Computed values

Compound	Space group	System	Functional	Remark	Result
methylated amorphous SiO2 (a model of SiOCH), with 2.8 Si-CH3 and 1.4 OH per nm²	-	reaction O-H* + SiHCl3 → O-SiCl3* + H2, 1.45 nm² cell	HSE06-D3(BJ)//r2SCAN+rVV10	not checked against measurements; one patch of a glass that a learned potential made; the slab may have a lower form	reaction energy (from the separated reactants to the adsorbed products) -1.40 eV; reaction energy (from the separated reactants to the separated products) -1.29 eV; desorption energy of the gaseous product 0.10 eV
(2×2)-O_hcp/Ru(0001) at θ_O = 0.25	-	O atom (bonded to Ru, and to 2 Ru of the surface) of intact adsorbed RuO4, coverage 0.99 per nm²	RPBE ΔSCF on r2SCAN+rVV10 geometries	not checked against measurements; partly dissociated, with a bond stretched by over 18%; at best metastable, as a reacted form is lower	core-level O 1s binding-energy shift (relative to O bonded to Ru in gaseous RuO4, after adding the adsorbate-free surface's work function) -4.11 eV
yttrium aluminum garnet (YAG)	-	In substituting for Y (In_Y), with the pure elements as reservoirs	HSE06	a hybrid suits this metal reservoir poorly; not checked against measurements	formation energy with Fermi level in mid gap 6.04 eV; most stable charge with Fermi level in mid gap 0.00 e; formation energy with Fermi level at valence band top (charge +2) 5.09 eV; formation energy with Fermi level at valence band top (charge 0) 6.04 eV
layer of adsorbed NH3 on aluminum-terminated Al3Ta (110)	-	1.4 nm² cell	optB88-vdW//rev-vdW-DF2	not checked against measurements	mean adsorption energy per adsorbate (negative if bound) (0.7 per nm²) -0.86 eV; mean adsorption energy per adsorbate (negative if bound) (2.9 per nm²) -0.72 eV; mean adsorption energy per adsorbate (negative if bound) (4.3 per nm²) -0.65 eV; mean adsorption energy per adsorbate (negative if bound) (5.7 per nm²) -0.55 eV
Si(100)-(2×1):Cl with one Cl on each dimer atom	-	etch step (*Ge)2(*GeCl)SiCl + Cl(g) → (*Ge)2SiCl2 + *GeCl• (Cl• breaking the Si-Ge dimer bond, from the Si side; Ge in place of three of the site's Si neighbours), 1.18 nm² cell	r2SCAN+rVV10	other bonds change too	length of the new Si-Cl bond in the product 2.06 Å
indium gallium zinc oxide (ZnInGaO4)	No. 160	Sb substituting for In (Sb_In), ordered model, charge +2	r2SCAN	-	distance from Sb to O (the 6 nearest O) 2.02 Å; stretching force constant between Sb and O (the 6 nearest O) 8.8 eV/Å²
tetragonal (P42/nmc) ZrO2 with Ti on 6.25% of the cation sites	-	clamped to the polar phase's (111) plane at -3% biaxial strain, in its own lowest orientation, one quasi-random Zr30Ti2O64 cell	LDA	the same calculation in r2SCAN+rVV10 missed its lab check; the tetragonal cell is distorted, and is tetragonal only on average	energy relative to the polar Pca21 film -44.9 meV per formula unit
P21/c monoclinic ZrO2 with 6.25% Y and 3.12% Ce cation-site substitution and 1.56% compensating O-site vacancies	-	stress-free, one quasi-random Zr29Y2CeO63 cell	r2SCAN+rVV10	not checked against measurements	Hill bulk modulus 167 GPa; Hill shear modulus 87 GPa